## single sodium atom on the (100) face of gold
transition-state theory on r²SCAN+rVV10 results
remark: this method missed its lab check on barriers; the prefactor is assumed, and may be tenfold off
exchange rate per path with a surface atom at 25 °C: 0.65 s⁻¹
exchange rate per path with a surface atom at 100 °C: 220 s⁻¹
exchange rate per path with a surface atom at 250 °C: 170000 s⁻¹
exchange rate per path with a surface atom at 400 °C: 6.9e+06 s⁻¹

## single aluminum atom on the (110) face of copper
transition-state theory on RPBE with r²SCAN+rVV10's prefactor results
remark: the same calculation in r2SCAN+rVV10 missed its lab check on barriers; the prefactor is assumed, and may be tenfold off
exchange rate per path with a surface atom at 25 °C: 3.4e+09 s⁻¹
exchange rate per path with a surface atom at 100 °C: 1.4e+10 s⁻¹
exchange rate per path with a surface atom at 250 °C: 6.7e+10 s⁻¹
exchange rate per path with a surface atom at 400 °C: 1.6e+11 s⁻¹

## a single Ti adatom on Rh(100)
transition-state theory on r²SCAN+rVV10 results
remark: this method missed its lab check on barriers; the program warned about an electronic state; the prefactor is assumed, and may be tenfold off
exchange rate per path with a surface atom at 25 °C: 1.1e-09 s⁻¹
exchange rate per path with a surface atom at 100 °C: 2.2e-05 s⁻¹
exchange rate per path with a surface atom at 250 °C: 1.7 s⁻¹
exchange rate per path with a surface atom at 400 °C: 850 s⁻¹

## single bismuth atom on the (100) face of palladium
transition-state theory on r²SCAN+rVV10 with PBEsol's prefactor results
remark: this method missed its lab check on barriers; the slab's magnetism may be an artefact; the prefactor is assumed, and may be tenfold off
exchange rate per path with a surface atom at 25 °C: 1.8e-08 s⁻¹
exchange rate per path with a surface atom at 100 °C: 0.00019 s⁻¹
exchange rate per path with a surface atom at 250 °C: 7.6 s⁻¹
exchange rate per path with a surface atom at 400 °C: 2700 s⁻¹

## single silicon atom on the (110) face of silver
transition-state theory on RPBE with r²SCAN+rVV10's prefactor results
remark: the same calculation in r2SCAN+rVV10 missed its lab check on barriers; the prefactor is assumed, and may be tenfold off
exchange rate per path with a surface atom at 25 °C: 8e+08 s⁻¹
exchange rate per path with a surface atom at 100 °C: 4.3e+09 s⁻¹
exchange rate per path with a surface atom at 250 °C: 3e+10 s⁻¹
exchange rate per path with a surface atom at 400 °C: 8.6e+10 s⁻¹

## single Mo adatom on the Al(111) surface whose outermost layer is one-quarter Mn
transition-state theory on RPBE results
remark: not checked against measurements; the search for paths was incomplete; a lower route may have been missed; the adatom is metastable, as it's lower once it enters or rearranges the surface; the adatom is partly embedded, or the surface buckles under it; the added element's arrangement is assumed; the prefactor is assumed, and may be tenfold off
exchange rate per path with a surface atom at 25 °C: 3.6e+06 s⁻¹
exchange rate per path with a surface atom at 100 °C: 8.1e+07 s⁻¹
exchange rate per path with a surface atom at 250 °C: 3e+09 s⁻¹
exchange rate per path with a surface atom at 400 °C: 2.4e+10 s⁻¹